Calculated properties

With PBEsol ΔSCF on r2SCAN+rVV10 geometries, we obtain for a surface Al atom (bonded to 4 O; 1.7 Å below the surface's top heavy atom; one of 7 alike) of hydroxyl-terminated alpha-Al2O3(0001) with 5.1 terminal and 5.1 bridging OH groups per square nanometer a ΔBE(Al 2p3/2) vs. the substrate peak of -0.25 eV.